Calculated properties

With r²SCAN, we obtain for the (110) surface of TiOsGe (Ima2) (remark: on the Ti2Os side of (110), with the saddle 1.01 eV below the gas) a r2SCAN H2O(g) dissociative chemisorption barrier of 0.00 eV.
Calculations on Fe3Co4Si (I4/mmm) with PBEsol yield a weighted surface energy of the Wulff shape of 2.586 J/m^2, a flatness of the Wulff construction of 1.01, an equilibrium crystal shape (ECS) elongation of 1, a sphericity of the Wulff shape of 0.94 and an E_form (5 nm NP) of 0.024 eV/atom.